Computed values

amorphous In-Ga oxide (In:Ga = 1:5), Ga atom (bonded to 5 O; 3.50 Å from the defect) at interstitial H (charge -1; as H on metal; nearest metals Ga at 1.7 Å, Ga at 1.8 Å, Ga at 2.3 Å, Ga at 2.8 Å and In at 3.3 Å) by HSE06 on r²SCAN geometries (remark: such values missed their lab check; a learned potential made the glass; usually not the lowest form at this charge) -> ⁷¹Ga quadrupolar coupling constant C_Q 8.5 MHz
SiC (silicon carbide) [P63mc, no. 186], Si vacancy at the C-core 90° basal Shockley partial, 4H polytype, Burgers vector 1/3⟨1-100⟩, line along ⟨11-20⟩, glide plane (0001), core structure: glide set, with the single-period reconstruction, one defect per 12.3 Å of line by HSE06 on r²SCAN geometries (remark: the same calculation in r2SCAN missed its lab check in Si; may include the metastable core's own relaxation; a neighbour fills the vacancy at the core or in the bulk) -> defect–dislocation interaction energy, attraction counted as positive, Fermi energy 0.51 eV above the valence band edge 3.05 eV, defect–dislocation interaction energy, attraction counted as positive, Fermi energy 2.61 eV above the valence band edge 3.18 eV
layered hexagonal (held flat) AlN with Sc on 20.8% of the cation sites, stress-free, one quasi-random Al38Sc10N48 cell by HSE06 on r²SCAN+rVV10 geometries (remark: not checked against measurements) -> valence band offset relative to the wurtzite phase (anion-aligned) 1.36 eV, CBM relative to wurtzite CBM (aligned at the anions) -0.33 eV
amorphous In-Ga-Zn oxide (In:Ga:Zn = 1:3:2), O atom (bonded to 2 In and 2 Zn; 2.86 Å from the defect) at an O vacancy holding one H (charge -1; as H on metal; the missing O was bonded to 1 In, 1 Ga and 1 Zn; nearest metals Zn at 1.8 Å, In at 2.3 Å, Ga at 2.8 Å, Zn at 3.2 Å and Ga at 3.5 Å) by DFT (r2SCAN) (remark: such values missed their lab check; a learned potential made the glass; metals trap two of the electrons, and in HSE06 such forms are almost never as stable as charge +1; includes a lasting rearrangement of the glass) -> oxygen-17 quadrupolar coupling C_Q 3.32 MHz, quadrupolar asymmetry 0.55
bare (110) face of molybdenum, Mo(CO)6 adsorbed on a full inhibitor layer of methanesulfonic acid (bound by MeSO3H → CH3SO3* + ½ H2; 5.9 per nm²), in-plane cell area 1.54 nm² by r²SCAN+rVV10 -> closest O···H contact, O of the molecule to H of an inhibitor 2.58 Å, precursor Mo height above the top non-hydrogen atom of the undisturbed layer 4.0 Å, adsorbate net charge from Bader analysis -0.02 e
an isolated pair of neutral V and Pb atoms, lowest electronic state found, relative to the separate atoms by scalar-relativistic Hartree-Fock (remark: not checked against measurements; lacks spin-orbit coupling, which matters here) -> pair potential V(r) at r = 1 Å 196.9 eV, pair potential V(r) at r = 1.1 Å 133.5 eV, pair potential V(r) at r = 1.2 Å 90.71 eV, pair potential V(r) at r = 1.3 Å 61.70 eV, pair potential V(r) at r = 1.4 Å 42.37 eV, pair potential V(r) at r = 1.5 Å 29.27 eV
wurtzite aluminum nitride [P63mc, no. 186], Ni incorporated on the Al sublattice (Ni(Al)), charge-state-specific ground-state geometry by hybrid DFT (HSE06) (remark: not checked against measurements) -> (-1/-2) charge transition level above the VBM 4.77 eV, d(E_T − E_V)/dp, -1/-2 level 13 meV/GPa, pressure coefficient of the energy separation from the (-1/-2) level up to the CBM 31 meV/GPa
amorphous In-Ga-Zn-O (In:Ga:Zn = 2:3:1), O atom (bonded to 2 In and 1 Ga; 2.26 Å from the defect) at an O vacancy (charge +2; the missing O was bonded to 2 In, 1 Ga and 1 Zn; nearest metals Ga at 1.7 Å, Zn at 2.1 Å, In at 2.4 Å, In at 2.5 Å and In at 3.5 Å) by LAK on r²SCAN geometries (remark: such values missed their lab check; a learned potential made the glass; includes a lasting rearrangement of the glass) -> oxygen-17 quadrupolar coupling C_Q 5.43 MHz
RhSi [Pnma], randomly placed Si atoms on Rh sites, 12.0 per 100 lattice sites, or 24% of the Rh sites by DFT (PBEsol) (remark: a cell changed shape, which a film might not allow) -> closest Rh···Rh contact 2.73 Å, minimum Rh–Si nearest-neighbor distance 2.30 Å, closest Si···Si contact 2.32 Å
H/Si(001)-(2×1) with ε∥ = +3.0%, neutral Sn atom on Si's site, in-plane supercell area 2.51 nm² by r²SCAN+rVV10 -> average bond length between a Sn atom in the sixth atomic layer and its host neighbors 2.56 Å, mean length of the Sn atom's bonds to the host (in the ninth atomic layer) 2.56 Å
S segregated to the Σ11 (113)[1-10] symmetric tilt GB in face-centred cubic Cu, GB solute coverage = 1.18 atoms nm⁻² by RPBE (remark: the same calculation in r2SCAN missed its lab check) -> ΔE_seg of the lowest-energy segregation site vs. the most stable bulk Cu site (negative = favourable) -0.30 eV
isolated neutral In–Pb atom pair, unrestricted formalism, lowest electronic state obtained by scalar-relativistic r²SCAN -> excess of α over β electrons at an interatomic distance of 1.5 Å 1, excess of α over β electrons at an interatomic distance of 1.6 Å 1, excess of α over β electrons at an interatomic distance of 1.8 Å 1, excess of α over β electrons at an interatomic distance of 2 Å 1, excess of α over β electrons at an interatomic distance of 2.2 Å 3, excess of α over β electrons at an interatomic distance of 2.4 Å 3